DFT results

- Al2Ga2Te3S3 (space group No. 8): MACE-MPA-0+D3(BJ) (machine-learned potential) volume 24.0 Å³ per atom
- GaSiCN (space group No. 156): LDA volume 10.7 Å³ per atom
- CaB2C2 (space group No. 58): MACE-MPA-0 (machine-learned potential) volume 11.1 Å³ per atom
- ScY4 (space group No. 87): PET-MAD-S 1.6 (machine-learned potential) volume 31.5 Å³ per atom
- Cd2Au2La (space group No. 139): PBEsol volume 22.7 Å³ per atom
- Al2Cu2SO3 (space group No. 6): PBEsol volume 11.1 Å³ per atom
- Sn5Ge2Si3 (space group No. 160): rev-vdW-DF2 volume 29.1 Å³ per atom
- AlGaB2N4 (space group No. 38), biaxial ε∥ = -0.8%, (001) plane: r2SCAN volume 8.2 Å³ per atom
- WRuCN (space group No. 109): r2SCAN volume 10.7 Å³ per atom
- CuNiRhZr (space group No. 47), uniaxial strain ∥ [001]: +4.5%: PET-OMAD-S (machine-learned potential) volume 14.1 Å³ per atom
- La2AsBi (space group No. 166): HSE06 volume 32.8 Å³ per atom
- AlTiSr2O6 (space group No. 225): PET-OMAD-S (machine-learned potential) volume 11.3 Å³ per atom